With r²SCAN on HSE06 geometries, we obtain for Ca on Ga's site next to Sc on Ga's site in wurtzite GaN in P63mc (charge 0, spin 1/2, about C1 symmetry, nucleus: Ga with 4 N at 1.92 to 1.99 Å, 1.99 Å from the atom with the most spin) (remark: the isotropic part lacks core polarization; in a test radical the isotropic part was over 25% off the all-electron value) a Fermi contact term for ⁶⁹Ga of -81.8 MHz and a dipolar hyperfine coupling T(⁶⁹Ga) (A∥ = A_iso + 2T) of -2.26 MHz.